PBEsol gives Sc5Pd4Au(110) (P4/mmm) (9.2 Å thick film) a work function of 3.59 eV. r2SCAN gives Pb substituting for Ga in CrPt6Ga (P4/mmm) (1 in 4) a cell parameter a of 3.928 Å, a lattice constant c of 7.866 Å, a mean distance between the dopant and its 12 nearest neighbours of 2.856 Å and a relative change in volume per atom of 1.937 %. r2SCAN gives SrSc2In3 (P4/mmm) an enthalpy of formation of -0.52 eV/atom. LDA gives a Sc_Ga⁰ center (next to 8 Ga and 4 Hf) in ScHfGa6 (P4/mmm) (supercell size: 32 atoms) an electronic DOS in a window of about ±0.4 eV centered on the Fermi energy of 0.385 states/eV per atom. PBEsol gives Zr substituting for Cr (12-fold site) in Cr23C6 (Fm-3m) (1 in 23) an electronic DOS in a window of about ±0.4 eV centered on the Fermi energy of 0.875 states/eV per atom. LDA predicts that an O_N center (next to 6 Mo) in Ti2Mo6CN3 (C2) (substituted fraction x = 1/9) has an electronic DOS in a window of about ±0.4 eV centered on the Fermi energy of 0.493 states/eV per atom. PBEsol gives a Sb_S center in Na2CoS2 (Ibam) (substituted fraction x = 1/12) a cell parameter a of 6.253 Å, a b lattice parameter of 11.42 Å, a lattice constant c of 5.467 Å, a mean distance between the dopant and its 2 nearest neighbours of 2.435 Å and a relative change in volume per atom of 1.385 %. PET-OMat-S (machine-learned potential) gives a Vac_N⁰ center (next to 1 Al and 5 Ta) in Ta2MoAlN2 (P4/nmm) (relative to the pure elements, supercell of 48 atoms) a defect formation enthalpy ΔHf of 1.93 eV.